Simulation summary

Task: estimate the r²SCAN+D4 result for neutral arsenic on the indium site (As_In) (site 1 of 2) in trigonal InGa2N2As (P3m1, No. 156) (simulation box of 48 atoms).
Answer: highest spin moment of any atom 0.000 μ_B

Q: What does LDA give for the (100) tetragonal Cs2MoOBr5 surface (I4mm, No. 107) (11.2 Å slab)?
A: The highest spin moment of any atom is 0.809 μ_B.